Calculated properties

At the DFT-LDA level, CaAl2La (space group Fm-3m) shows a density of states N(E) averaged over approximately EF ± 0.2 eV of 0.732 states/eV per atom, a mean Fermi speed of 4.342 10⁵ m/s, a Voigt–Reuss–Hill shear modulus of 33.33 GPa, a Young's modulus E in the Hill approximation of 81.98 GPa, an elastic constant C11 of 70.72 GPa and an elastic constant C12 of 40.46 GPa.
According to DFT (PBEsol), Hf2V2C3N (space group Pmmm) (in the unit cell of Hf2Ta2C3N) has a density of states N(E) averaged over approximately EF ± 0.2 eV of 0.424 states/eV per atom.
At the r2SCAN meta-GGA level, Ba2AuSb (space group Amm2) shows a density of states N(E) averaged over approximately EF ± 0.2 eV of 0.206 states/eV per atom, a mean Fermi speed of 2.297 10⁵ m/s and a total-energy difference E − E_Fm-3m of 66.87 meV atom⁻¹.
According to DFT-LDA, ZrGaAl2 (space group I4/mmm) (under 15 GPa) has a density of states N(E) averaged over approximately EF ± 0.2 eV of 0.288 states/eV per atom and a mean Fermi speed of 6.833 10⁵ m/s.
At the rVV10 level, BaO4 (space group P2/m) shows a density of states N(E) averaged over approximately EF ± 0.2 eV of 0.799 states/eV per atom.
According to DFT (PBEsol), B2 PdAl (space group Pm-3m) (remark: doubtful: two programs disagree under PBEsol) has a density of states N(E) averaged over approximately EF ± 0.2 eV of 0.316 states/eV per atom, a mean Fermi speed of 9.901 10⁵ m/s, a free-carrier plasma energy averaged over all directions of 8.099 eV and a ⟨ρλ⟩ (orientational average) of 8.023 10⁻¹⁶ Ω m².
According to SCAN+rVV10, Hf3Te2 (space group I4/mmm) has a density of states N(E) averaged over approximately EF ± 0.2 eV of 0.478 states/eV per atom.
At the HSE12s level, TaNb2SiC4 (space group P3m1) (under 4.5 GPa) shows a density of states N(E) averaged over approximately EF ± 0.2 eV of 0.250 states/eV per atom.